SrPtCu in Imma, No. 74 was studied in r2SCAN meta-GGA, where its unscreened intraband plasma energy equals 3.50 eV, its unscreened plasma energy (minimum over polarisation directions) equals 3.40 eV, its position of the lowest plasmon resonance equals 11.65 eV, its plasmonic FOM (−Re ε/Im ε) at 633 nm equals 0.26, its solar absorptance at zero transmittance equals 41 % and its fraction of daylight transmitted by a 10-nm-thick film equals 29 %.
SrZn in Pm-3m was studied in r2SCAN meta-GGA, where its unscreened intraband plasma energy equals 5.07 eV, its position of the lowest plasmon resonance equals 9.45 eV, its plasmonic FOM (−Re ε/Im ε) at 633 nm equals 0.62, its solar absorptance at zero transmittance equals 31 %, its fraction of daylight transmitted by a 10-nm-thick film equals 39 % and its mean ε2 over 800–2500 nm (interband only, no Drude term) equals 26.